DFT results

tetragonal EuZnSbF (P4/nmm) by r²SCAN => phonon band center 135 cm^-1, Debye characteristic temperature from the first moment of the phonon spectrum 259 K, largest frequency gap in the phonon band structure 10 cm^-1, zero-point vibrational energy 25.1 meV atom⁻¹, specific heat capacity at constant volume cV (T = 298 K) 0.267 J/(g K)
orthorhombic AgSbS (Pnma) by r2SCAN+rVV10 => mean phonon frequency ⟨ω⟩ for Ag atoms 71 cm^-1, mean phonon frequency ⟨ω⟩ for Sb atoms 118 cm^-1, mean phonon frequency ⟨ω⟩ for S atoms 235 cm^-1
MgCrBO4 (Pnma) by r2SCAN+U => mean phonon frequency ⟨ω⟩ for Mg atoms 329 cm^-1, mean phonon frequency ⟨ω⟩ for Cr atoms 330 cm^-1, mean phonon frequency ⟨ω⟩ for B atoms 805 cm^-1, mean phonon frequency ⟨ω⟩ for O atoms 541 cm^-1
monoclinic CaBi4O9 (P2/c) by r²SCAN => mean phonon frequency ⟨ω⟩ for Ca atoms 205 cm^-1, mean phonon frequency ⟨ω⟩ for Bi atoms 124 cm^-1, mean phonon frequency ⟨ω⟩ for O atoms 369 cm^-1